Computed values

With HSE06 on r2SCAN+rVV10 geometries, we obtain for a 6-layer stack of WSe2 in AbA CaC AbA BcB CaC AbA stacking (sites lettered from the bottom, anions in capitals) (remark: not checked against measurements) a fraction of the VBM state localized on layer 6 from the bottom of 14 %, a vacuum-aligned CBM at fractional position 0.56 along Γ→K (top-side vacuum reference) of -3.737 eV, a proportion of the conduction-band-edge state localised in layer 1 from the bottom of 12 %, a proportion of the conduction-band-edge state localised in layer 2 from the bottom of 37 %, a proportion of the conduction-band-edge state localised in layer 3 from the bottom of 31 % and a proportion of the conduction-band-edge state localised in layer 4 from the bottom of 15 %.

Calculations on the splitting of surface-bound Ni(CH3N(CH2)CH2CH2N(CH3)CH3)Cl2 into NiCl2 and CH3N(CH2)CH2CH2N(CH3)CH3 adsorbates on the aluminum/nickel-terminated (110) face of NiAl with optB88-vdW//rev-vdW-DF2 (remark: the same calculation in rev-vdW-DF2 missed its lab check) yield an activation barrier relative to the adsorbed reactant of 0.49 eV.

With harmonic transition-state theory on r2SCAN+rVV10//rev-vdW-DF2, we obtain for the reaction Al(hfac)Cl* → AlCl* + hfac* on Al/Cu-terminated η2-CuAl(001) (axes b < c < a) (hfac: hexafluoroacetylacetonate) (remark: the same calculation in rev-vdW-DF2 missed its lab check on barriers; the saddle has no imaginary mode on a rigid slab; the barrier may be too low, as DFT didn't follow the whole path) a base-10 logarithm of the forward reaction rate constant in s⁻¹ at 200 °C of -8.0, a base-10 logarithm of the forward reaction rate constant in s⁻¹ at 300 °C of -4.2, a base-10 logarithm of the forward reaction rate constant in s⁻¹ at 400 °C of -1.6 and a log10 kb (s⁻¹ per site, unit coverages) at 300 °C of 7.2.

Calculations on an O atom (neighbours In at 2.06 Å (which has 4 O), In at 2.07 Å (4 O), In at 2.17 Å (6 O); 2.48 Å from the defect) at an O vacancy (charge +2; the missing O was bonded to 3 In; nearest metals In at 2.1 Å, In at 2.2 Å, In at 2.4 Å, Ga at 3.2 Å and In at 3.3 Å) in amorphous InGaZnO4 (a-InGaZnO4) with r2SCAN with a full core hole (remark: such values missed their lab check; a learned potential made the glass) yield a chemical shift of the O K absorption edge onset vs. the same atom with the defect absent of -0.09 eV and an O K-edge NEXAFS centroid shift referenced to the same atom without the defect of -0.20 eV.